Simulation summary

FrNaCuPo2 [I-4m2] / GGA-PBEsol / DOS within ~0.2 eV of EF: 0.614 states/eV per atom
Al4ZnGa [P4/mmm] / DFT-LDA (remark: doubtful) / DOS within ~0.2 eV of EF: 0.372 states/eV per atom
HfV3P2 [I4mm] / LAK / DOS within ~0.2 eV of EF: 0.677 states/eV per atom
Cu3Zn2Sb [P-3m1] / HSE / DOS within ~0.2 eV of EF: 0.241 states/eV per atom / single-crystal elastic constant C11: 144.7 GPa / single-crystal elastic constant C12: 71.75 GPa / single-crystal elastic constant C13: 63.97 GPa / single-crystal elastic constant C33: 110.2 GPa / single-crystal elastic constant C44: -4.56 GPa
Mg2ZnTe3 [P-3m1] / WC / DOS within ~0.2 eV of EF: 0.257 states/eV per atom
IrAg2In3 [P2/m] / HSE12s / DOS within ~0.2 eV of EF: 0.310 states/eV per atom
Sr2Ni3P4 [P-4m2] / GGA-PBEsol / DOS within ~0.2 eV of EF: 0.491 states/eV per atom / G_VRH: 72.22 GPa / E_VRH: 177.5 GPa / single-crystal elastic constant C11: 204.5 GPa / single-crystal elastic constant C12: 62.09 GPa / single-crystal elastic constant C13: 67.10 GPa
Zr2TaNbGe2 [Immm], +3% biaxial strain in the (001) plane, other dimensions held / r²SCAN / DOS within ~0.2 eV of EF: 0.480 states/eV per atom / strain energy Es: 35.69 meV per atom / mean biaxial stress (tension positive): 9.468 GPa
TiTaCd2 [P4/mmm] / BLYP / DOS within ~0.2 eV of EF: 0.875 states/eV per atom / average Fermi velocity: 3.774 10⁵ m/s / spin polarization near EF: -5.56 % / maximum local spin moment: 0.806 μB
Co2NiGe2 [R3m], at 12 GPa / AM05 / DOS within ~0.2 eV of EF: 0.477 states/eV per atom
TiAu4 [I4/m] / DFT-LDA / DOS within ~0.2 eV of EF: 0.707 states/eV per atom
ScGe [Cmcm], +1.6% biaxial strain in the (001) plane / r²SCAN-L / DOS within ~0.2 eV of EF: 0.503 states/eV per atom / average Fermi velocity: 4.410 10⁵ m/s / strain energy Es: 2.476 meV per atom / mean biaxial stress (tension positive): 2.786 GPa
Rb2InBi [Cmcm], on the lattice of Rb2AuBi / r²SCAN+SOC / DOS within ~0.2 eV of EF: 1.003 states/eV per atom
Mo2Pt3Ag3 [Amm2] / AM05 / DOS within ~0.2 eV of EF: 1.103 states/eV per atom
C15 TaCr2, +2% uniaxial strain along [111], other dimensions held / HSE / DOS within ~0.2 eV of EF: 0.531 states/eV per atom / strain energy Es: 6.551 meV per atom / σ_uniaxial (tensile > 0): 7.774 GPa
As3BN4 [P-43m], on the lattice of In3BN4 / rev-vdW-DF2 / DOS within ~0.2 eV of EF: 0.615 states/eV per atom
PtAl3 [P2_1/m] / GGA-PBEsol / DOS within ~0.2 eV of EF: 0.314 states/eV per atom
MgCoGe [P4/nmm], -0.75% biaxial strain in the (001) plane / optPBE-vdW / DOS within ~0.2 eV of EF: 0.597 states/eV per atom / strain energy Es: 0.784 meV per atom / mean biaxial stress (tension positive): -1.247 GPa
BaAgZn2 [Fm-3m], on the lattice of BaMgZn2 / GGA-PBEsol / DOS within ~0.2 eV of EF: 0.850 states/eV per atom / average Fermi velocity: 4.293 10⁵ m/s / ħω_p (directional average): 4.536 eV / directionally averaged resistivity–mean free path product: 11.43 10⁻¹⁶ Ω m²
Zr2NbVN4 [P3m1] / HISS (remark: doubtful: the average over energy may be far from the value at the Fermi level itself, and can even change the other way) / DOS within ~0.2 eV of EF: 0.188 states/eV per atom
Ti4PN2S [P-6m2] / HSE12s / DOS within ~0.2 eV of EF: 0.301 states/eV per atom
Mg2NiZn [Fm-3m] / DFT-LDA / DOS within ~0.2 eV of EF: 0.365 states/eV per atom / average Fermi velocity: 8.832 10⁵ m/s
PtTe [R-3m], -0.8% biaxial strain in the (0001) plane / DFT-LDA / DOS within ~0.2 eV of EF: 0.465 states/eV per atom / average Fermi velocity: 7.948 10⁵ m/s
Zn3Ga [I4/mmm] / r²SCAN / DOS within ~0.2 eV of EF: 0.287 states/eV per atom / average Fermi velocity: 14.45 10⁵ m/s / ħω_p (directional average): 11.74 eV / Drude plasma frequency for light polarized in the basal plane: 11.79 eV / unscreened plasma frequency along c: 11.62 eV / directionally averaged resistivity–mean free path product: 6.036 10⁻¹⁶ Ω m²